Calculated properties

Q: What does r2SCAN+rVV10//rev-vdW-DF2 give for SiCl<sub>2</sub>N(CH<sub>3</sub>)<sub>2</sub>* → SiClN(CH<sub>3</sub>)<sub>2</sub>* + Cl* on the Mo/Si-terminated (110) surface of tetragonal MoSi<sub>2</sub> (remark: not checked against measurements)?
A: The ΔE<sub>r</sub> (each adsorbed species calculated separately) is -0.32 eV.

Q: What does r2SCAN+rVV10 give for the reaction Ge-Se + HF → Ge-F + H-Se of one molecule with one Ge-Se bond in GeSe<sub>2</sub> glass (attack at the Ge of one GeSe4 unit, 2.41 Å bond taken as typical, leaving Se shared by 2 Ge with a bridging angle of 103°) (remark: this method missed its lab check on reaction energies; a learned potential made the glass; includes a lasting rearrangement of the glass)?
A: The reaction energy ΔE referenced to the isolated molecule and the bare glass, negative if favorable is 0.37 eV.

Task: estimate the RPBE//r2SCAN+rVV10 result for the etch step (*O)2(*S)SiF + HF(g) + NH3(g) → (*O)(*S)SiF2 + *OH + NH3(g) (HF breaking the Si-O back bond, with NH3 as the proton's relay; S in place of one of the site's O neighbours) on α-cristobalite SiO<sub>2</sub>(101) with 4.9 Q3 silanols per nm² (A = 1.63 nm² per surface cell) (remark: not checked against measurements).
Answer: ΔE<sub>rxn</sub> (separated reactants → separated products) 0.38 eV and best-site net reaction energy including product desorption, relative to the separated reactants -0.03 eV

Task: estimate the RPBE//r2SCAN+rVV10 result for the etch step (*GeF)(*Si)2SiF + F2(g) → (*GeF)(*Si)SiF2 + *SiF (F2 breaking the Si-Si back bond) on F-terminated Si<sub>0.5</sub>Ge<sub>0.5</sub>(100)-(2×1) with one F per dimer atom (central Si, starting bonds to F/Si/Si/Ge = 1.59/2.35/2.35/2.47 Å, dissociation of the 2.35 Å bond, 1.22 nm² per cell) (remark: not checked against measurements; one random arrangement of the alloy).
Answer: energy change on forming the product from the separated reactants -6.30 eV

Task: estimate the RPBE//rev-vdW-DF2 result for the reaction SiHOC(CF3)(CHC(CF3)(O))* → hfac* + SiH* on Ir(100) (hfac: hexafluoroacetylacetonate) (remark: not checked against measurements).
Answer: ΔE<sub>r</sub> (each adsorbed species calculated separately) -0.76 eV

Task: estimate the rev-vdW-DF2 result for the elementary step SiH<sub>2</sub>Br<sub>2</sub>* → SiHBr<sub>2</sub>* + H* on the Si-terminated (210) surface of HfSi (cell with b < c < a) (remark: not checked against measurements).
Answer: ΔE<sub>r</sub> (each adsorbed species calculated separately) -0.15 eV

Q: What does r2SCAN on r2SCAN+rVV10 geometries give for the reaction Al-O + HF → Al-F + H-O of one molecule with one Al-O bond in amorphous LaAlO3 (at one 1.76 Å bond picked for a low transition state, with the attacked Al bonded to 4 O, and the leaving O to 1 Al and 3 La at angles of 84°, 123° and 131° to the bond) (remark: the same calculation in r2SCAN+rVV10 missed its lab check on reaction energies; a learned potential made the glass; other bonds change too; the search is unsure in glasses with a metal; the molecule falls apart with no barrier; the attacked bond doesn't fully break)?
A: The reaction energy ΔE referenced to the isolated molecule and the bare glass, negative if favorable is -1.83 eV.

Task: estimate the r2SCAN+rVV10 result for the reaction La-O + HCl → La-Cl + H-O of one molecule with one La-O bond in amorphous La2Hf2O7 (lowest found in a search over such bonds) (remark: this method missed its lab check on reaction energies; a learned potential made the glass; the search is unsure in glasses with a metal; the attacked bond doesn't fully break; the energy may include a settling of the glass).
Answer: reaction energy ΔE referenced to the isolated molecule and the bare glass, negative if favorable -2.39 eV

Task: estimate the r2SCAN+rVV10//rev-vdW-DF2 result for the reaction cyclo[CH2CH2CH2CH2CH2CH2]* → cyclo[CH2CH2CH2CH2CH2CH]* + H* on Si-terminated C49-TiSi2(021) (axes a < c < b) (remark: not checked against measurements).
Answer: ΔE<sub>r</sub> (each adsorbed species calculated separately) -0.60 eV

Task: estimate the HSE06-D3(BJ)//r2SCAN+rVV10 with a ωB97M-V cluster correction result for the etch step (*Si)2(*SiH)Si• + IF5(g) → (*Si)2(*SiH)SiF + IF4(g) (the dangling bond taking F from IF5) on H-terminated Si(100)-(2×1) (one H per dimer atom) (1.18 nm² slab model) (remark: not checked against measurements; other bonds change too).
Answer: ΔE (separated reactants → separated products) -1.86 eV, final-state energy relative to the separated reactants (products still adsorbed) -3.59 eV and energy required to desorb the volatile reaction product 1.72 eV

Q: What does rev-vdW-DF2 on r2SCAN+rVV10 geometries give for the reaction Si-H + CH3OH → Si-OCH3 + H2 of one molecule with one Si-H bond in a-SiC:H (42 at.% H, Si<sub>40</sub>C<sub>44</sub>H<sub>60</sub>) (attacked site SiH_1C_1Si_2, representative 1.48 Å bond, leaving H bound to 1 Si) (remark: the same calculation in r2SCAN+rVV10 missed its lab check on reaction energies; the glass is a bond-switching model)?
A: The E(reacted glass) + E(gas-phase by-product) − E(pristine glass) − E(gas-phase reactant) is 0.32 eV.

Task: estimate the optB88-vdW//rev-vdW-DF2 result for the surface step CH<sub>3</sub>N(CH<sub>3</sub>)CHC(CH<sub>3</sub>)O* → N(CH<sub>3</sub>)<sub>2</sub>* + CH<sub>3</sub>C(CH)O* on aluminum/copper-terminated η2-CuAl(001), cell axes b < c < a (remark: not checked against measurements).
Answer: ΔE<sub>r</sub> (each adsorbed species calculated separately) -0.83 eV